First-principles data

[r²SCAN] O at the (11-22)[1-100] symmetric tilt grain boundary in hcp Ru, substituting on the most compressed Ru site, one solute atom per 0.95 nm² (remark: this method missed its lab check): ΔE_seg from a bulk Ru interstitial site (negative = attractive) = 0.30 eV